Calculated properties

| crystal | space group | case | functional | remark | result |
|---|---|---|---|---|---|
| gas-phase dissociation SnH3(vinyl) → SnH2(vinyl) + H | - | - | ωB97M-V//ωB97X-D3(BJ) | not checked against measurements | energy required to break the bond at T = 0 K 3.19 eV |
| rock-salt magnesium monoxide | - | germanium at the magnesium position, charge state q = 0 | PBEsol (partly with r2SCAN force constants) + T-matrix and Boltzmann transport | the same calculation in r2SCAN missed its lab check | defect density required to reduce the lattice thermal conductivity by 10% at 300 K 2.9e+19 per cm³; defect density required to reduce the lattice thermal conductivity by 50% at 300 K 4.7e+20 per cm³ |
| adsorbate-free Cu(111) surface | - | ordered monolayer of the phosphonic acid C12H11O3P (R-PO(OH)2 → RPO3H* + ½ H2, R = biphenyl-4-yl), 4.55 × 10¹⁴ molecules/cm², 2 per cell | rev-vdW-DF2 | this kind of calculation missed its lab check | film thickness from the topmost atom of the uncoated substrate to the topmost atom of the monolayer, ignoring hydrogen 11.5 Å |
| amorphous-phase Hf2Si2O5N2 | - | reaction Hf-N + HF → Hf-F + H-N of one molecule with one Hf-N bond, one typical 2 Å bond, attacked Hf coordination: 5 O + 1 N, leaving N coordination: 2 Si + 1 Hf, angles to the bond at that N: 100°, 139° | r2SCAN+rVV10 | a learned potential made the glass | calculated band gap at Γ of the host cell before the molecule is added 3.65 eV |
| amorphous MoO3 with 4.1 OH per nm² (a model of molybdenum's native oxide) | - | reaction Ru(EtCp)(NC4H4) → RuC11H13N(H)* (in which the surface's O-H bond parts, with what it took from the surface in brackets; Ru(EtCp)(NC4H4) = (ethylcyclopentadienyl)(pyrrolyl)ruthenium), 1.46 nm² cell | r2SCAN+rVV10 | one patch of a glass that a learned potential made | length of the new N-H bond in the product 1.04 Å |
| bare TiN(100) | - | C atom (in C3H9Si; bonded to 3 H and Si; one of 3 alike) of the adsorbed product of the step SiMe3Cl → SiMe3* + Cl*, coverage 0.86 per nm² | r2SCAN ΔSCF on r2SCAN+rVV10 geometries | not checked against measurements; the product may have lower forms | binding-energy shift ΔEB of the C 1s level from that of C bound to 3 H and Si in gaseous (CH3)3SiCl after addition of the adsorbate-free surface's work function φ -2.21 eV; initial-state part of the C 1s shift (relative to C bonded to 3 H and Si in gaseous SiMe3Cl, after adding the adsorbate-free surface's work function) -0.20 eV; final-state (screening) part of the C 1s shift (relative to C bonded to 3 H and Si in gaseous SiMe3Cl, after adding the adsorbate-free surface's work function) -2.01 eV |
| amorphous HfO2 with 6.7 OH per nm² | - | reaction O-H* + HfI4 → O-HfI3* + HI, 1.19 nm² cell | ωB97M-V//r2SCAN+rVV10 | r2SCAN+rVV10 missed its lab check on barriers; one patch of a glass that a learned potential made | ΔE‡ (from the adsorbed state) 0.98 eV; energy of the transition state with respect to the separated reactants -2.26 eV |
| Ti2CN | I41/amd | Cu migration by the interstitial mechanism, an ordered alloy | PBEsol on r2SCAN geometries | not checked against measurements | migration barrier Em (∥ [100]) 1.50 eV; Em (3D) 1.63 eV; transition-state solution energy of Cu, highest saddle, vs. elemental bulk Cu 8.13 eV |
| alpha-quartz silicon(IV) oxide | - | silicon-site vacancy, spin state with total moment 0 μB for defect charge 0 and 1 μB for defect charge -1, metastable form of the defect at charge -1 | HSE06 | a lower electronic state was found; one charge is never the lowest (negative U); such values missed their lab check | reorganisation energy λ for q = 0, starting at the q = -1 equilibrium geometry 3.64 eV |
| CdI2-type hafnium(IV) sulfide | - | ruthenium at the hafnium position | DD-RSH-CAM | - | emission FWHM at 300 K for electron capture in charge state 0 0.33 eV |
| adsorbate-free wurtzite ZnO(10-10) | - | reaction Zn* + 2 HCl(g) + 2 THF(g) → Zn vacancy holding 2 H + ZnCl2(THF)2(g) at a top Zn atom (originally bonded to 3 O), 1.34 nm² supercell | ωB97M-V//r2SCAN+rVV10 | not checked against measurements | overall reaction energy per atom removed -2.89 eV |
| reaction [ZnCl3(H2O)]⁻ + Cl⁻ ⇌ [ZnCl4]²⁻ + H2O in aqueous solution | - | - | r2SCAN-D4/SMD//B3LYP-D4 with 12 explicit outer waters | the same calculation in ωB97M-V/SMD missed its lab check; the method's mean absolute error on like measurements is 1.9 log units | log10 of the complex formation constant at 25 °C -2.3 |
| the gas-phase ligand exchange MoOCl3 + BH3 → MoH(O)Cl2 + BH2Cl | - | - | ωB97X-D3(BJ) | - | Mo–H internuclear separation for the new bond in the first-listed product 1.66 Å; first-product Mayer bond order for the newly created Mo–H bond 0.95; Hirshfeld atomic charge of molybdenum in product 1 0.72 e |
| 4H-SiC | P63mc | Fe on C's site, 4H polytype, quasi-cubic (k) C site, neutral, Fe relaxed off the site, like an interstitial beside a vacancy, 1e20 defects/cm³, averaged over directions | HSE06 (partly with r2SCAN force constants) + T-matrix and Boltzmann transport | the same calculation in r2SCAN missed its lab check; from a small supercell, whose images affect the defect strongly | κ_lat(200 K) 271 W/(m K); κ_lat(400 K) 121 W/(m K); κ_lat(600 K) 84.8 W/(m K) |
| gaseous InC8H18NO in the saturated vapor over solid In2(C6H12NO)2(Me)4 (C6H12NO has SMILES CC([O-])=NC(C)(C)C) | - | molecular crystal, space group P-1, hypothetical packing copied from the Al analogue | r2SCAN-D4//rev-vdW-DF2 | the same calculation in rev-vdW-DF2 missed its lab check on differences between like compounds; melting and decomposition are ignored; this method overstates metal-organics' vapor pressures, on average over tenfold | molar fraction at a saturation vapour pressure of 1 Torr 0.17 |
| rutile TiO2 | P42/mnm | vacancy of Ti, charge 0, spin 1, about C1 symmetry, nucleus: Ti with 6 O at 1.80 to 2.06 Å, 4.04 Å from the atom with the most spin | r2SCAN on HSE06 geometries | the state is in doubt; the sign means little, as η is near 1 | nuclear quadrupole coupling constant CQ of ⁴⁷Ti -23.0 MHz |
| cubic cobalt monosilicide (CoSi) | P213, #198 | free-standing (100) slab, 0.66 nm thick,, at 300 K, transport along the less conducting in-plane <100> axis, 12 atomic layers thick, two Co/Si surfaces each cut 0.87 Å above the adjacent Co/Si layer | RPBE on rescaled r2SCAN geometries | not checked against measurements; functionals differ widely on its moments; very sensitive to the Fermi level | Sharvin conductance per unit width 2.22 G₀/nm; Sharvin conductance per unit area 0.257 ×10¹⁵ S/m²; area-normalized ballistic conductance relative to bulk 3.41; σ/σ_bulk in the constant relaxation time approximation with τ = τ_bulk 3.44; majority-spin fraction of the ballistic conductance 58 % |
| reaction Ir(CH3C(O)CC(CH3)O)(acac)2* → Ir(acac)2* + CH3C(O)CC(CH3)O* on Ir(111) | - | acac: acetylacetonate | harmonic transition-state theory on RPBE//rev-vdW-DF2 | - | log10 k_fwd (s⁻¹) at 200 °C 8.2; log10 k_fwd (s⁻¹) at 300 °C 9.1; log10 k_fwd (s⁻¹) at 400 °C 9.8; common logarithm of the rate constant of the back reaction in s⁻¹ per site, at 300 °C and unit coverages -0.6 |
| perovskite-structured LaLuO3 | - | SG Pnma, relaxed to σij = 0, pseudocubic a ≤ b ≤ c, one domain, 0 K, fixed strain | PBEsol | not checked against measurements | c-axis large-signal dielectric constant κ for a ±1 MV/cm field swing 36.3; induced polarization along c at 1 MV/cm 3.13 μC/cm2; c-axis energy storage density (ESD) at 1 MV/cm 1.57 J/cm³ |
| (0001) face of beta-Si3N4 carrying 6.0 NH2 and 6.0 NH groups per square nanometer | - | etch step (*N)SiF3 + H2(g) → *NH + SiHF3(g) (H2 breaking the last Si-N back bond; once the site has reacted with 2 HF; the site also has a dative bond), cell area 1.50 nm² | r2SCAN+rVV10 | the reference surface relaxed to a lower form | E_HOMO − E_vac of the slab (after the step, any gaseous product desorbed) -4.27 eV; lowest unoccupied energy level of the slab relative to vacuum after the reaction step and removal of any gaseous product -0.55 eV; Δμ per cell along the outward normal (final minus initial surface, any gaseous product removed) 0.58 e Å |
| zinc-blende GeSi | F-43m | interstitial Mg | HSE06 | a lower state may be missing; a less sure level; may be too deep; this method missed its lab check | (2+/+) thermodynamic transition level above the valence band edge 0.77 eV; (2+/+) thermodynamic transition level below the conduction band edge 0.32 eV |
| H-Si(110) surface with each top Si atom singly terminated | - | etch step (*Si)(*SiH)2SiH + NH3(g) → (*SiH)2SiH(NH2) + *SiH (NH3 breaking the Si-Si back bond), cell area 1.25 nm² | HSE06-D3(BJ)//r2SCAN+rVV10 with a ωB97M-V cluster correction | not checked against measurements | pre-reaction adsorption energy (negative = favorable) -0.15 eV; product energy minus the sum of the isolated reactant energies 0.16 eV |
| InGaZnO4 in a low-density amorphous state at 5.53 g/cm³ | - | In atom (bonded to 5 O; to 6 O without the defect; 2.41 Å from the defect) at an O vacancy (charge 0; the missing O was bonded to 3 In and 1 Ga; nearest metals In at 1.7 Å, Ga at 1.8 Å, In at 2.4 Å, In at 2.6 Å and Zn at 3.3 Å) | r2SCAN | not checked against measurements; a learned potential made the glass; with the core hole its sign may differ | In 1s XPS binding energy shift (initial-state approximation) referenced to the mean of all In sites in the defect-free film 0.00 eV; initial-state In 1s core-level binding energy shift relative to the same atom in the defect-free structure 0.03 eV |
| cubic RuTi | Pm-3m, #221 | one H atom captured by the Ru monovacancy, H coordinated by 1 Ru and 4 Ti, vacancy formation energy included, H referenced to H2 gas and removed Ru to elemental Ru | PBEsol on rescaled r2SCAN geometries | not checked against measurements | heat of solution without zero-point correction 2.16 eV; energy of dissolution (r2SCAN ZPVE included) 2.23 eV |
| amorphous Al2O3 with 7.2×10¹⁴ OH/cm² | - | reaction [C4H12NSi]* + Mo(C6H6)2 → [C4H12NSi]Mo(C6H6)* + C6H6 at a full inhibitor layer of bis(dimethylamino)dimethylsilane (bound by SiMe2(NMe2)2 + H* → SiC4H12N* + C2H7N; 1.8 per nm²), surface cell area 1.11 nm² | r2SCAN+rVV10 | not checked against measurements; from a constrained structure, not a true saddle; one patch of a glass that a learned potential made; the slab has a lower form; the true top may be higher | ΔE‡ (from the adsorbed state) 2.41 eV |
| a shorted capacitor of polar (Pca21) ZrO2 (001) between Ni-ended NiSi2(001) electrodes | - | 8 cation planes thick, fluorite-type NiSi2 strained to fit the film, abrupt single-domain model, polarization counted from cubic fluorite, planes counted from the interface that the polarization points away from | r2SCAN+rVV10 | not checked against measurements; the electrode is strained by up to 5.8% | g(EF) for cation layer 7 0.0051 per eV per cation; g(EF) for cation layer 8 0.065 per eV per cation |
| W(110) (clean surface) | - | reaction HfCp2Me2 → Hf(C5H5)2Me* + Me* (HfCp2Me2 = bis(cyclopentadienyl)dimethylhafnium) at a full inhibitor layer of butanal (bound by butanal → C4H7O* + ½ H2; 4.0 per nm²), less one molecule per cell,, 1.48 nm² surface unit cell, gas-phase pressure of 10 Pa | transition-state theory on optB88-vdW//r2SCAN+rVV10 | not checked against measurements; a higher saddle may lie on the way; from a constrained structure, not a true saddle; other bonds change too; the inhibitors move aside, over an unknown barrier; the top may be a constrained point on the way into the layer; with estimated vibrations | log10(net TOF / s⁻¹) at 150 °C, without competing reactions 2.9; log10(net TOF / s⁻¹) at 250 °C, without competing reactions 1.3; log10(net TOF / s⁻¹) at 350 °C, without competing reactions -1.5 |
| gas-phase dissociative electron attachment e⁻ + SiBr(OMe) → Si(OMe)⁻ + Br | - | - | r2SCAN-D4//ωB97X-D3(BJ) | not checked against measurements | thermodynamic energy threshold E_thr at 0 K 3.34 eV |
| the gas-phase reaction AlMe2(SiH3) → AlMe2 + SiH3 | - | - | PBE0-D3(BJ) | - | reactant Al-Si distance to the leaving group 2.464 Å; total Wiberg-Mayer bond index to the leaving ligand 0.93; relaxed force constant (1/compliance constant) of the scissile bond 127 N/m; QTAIM charge of the leaving ligand in the reactant -0.68 e; electronic dissociation energy to unrelaxed fragments 297 kJ/mol |
| second intermediate (INT2) in Si-N bond cleavage by OH⁻(aq) in silicon nitride represented by the cluster Si(NHSiH3)F2-NHSiH3 | - | 3 further explicit waters, etchant at 1 mol/L, associative path; at this point: adduct | ωB97M-V/SMD//B3LYP-D4 | - | Wiberg index of the scissile Si–N bond to the leaving group 0.41; IAO charge on the central Si atom 1.88 e; q_IAO(leaving N) -0.95 e; WBI(Si–O, new bond) 0.79 |
| Σ7 (41-50) twin boundary in WC-type WC | - | - | r2SCAN | not checked against measurements | grain-boundary energy γGB 3.262 J/m²; ΔV/A 0.19 Å |
| gaseous Ni(C2Me2)(CO)3 | - | C2Me2: 2-butyne | PBE0-D3(BJ) | - | electric dipole moment 3.04 D; HOMO level -6.48 eV; calculated E_LUMO − E_HOMO 5.55 eV; ZPE 288.7 kJ/mol; standard-state entropy at 298 K 497 J/(mol K); harmonic frequency of the mode with the highest IR intensity 2110 cm⁻¹ |